First-principles data

compound, symmetry, system, observed, theory, result
monoclinic ordered Mg0.4Zn0.6O (100) surface, No. 12, 13.6 Å thick film, -, DFT-PBE, average distance from each atom to its closest neighbor 2.084 Å; slab thickness between the outermost nuclei 12.90 Å; separation of the closest pair of atoms 2.016 Å
orthorhombic tungsten carbide (WC), No. 63, "(001)-oriented surface, 4.5 Å thick film", WC (P-6m2): mean surface energy 2.8 J/m², DFT-PBEsol, γ_surf 3.79 J/m^2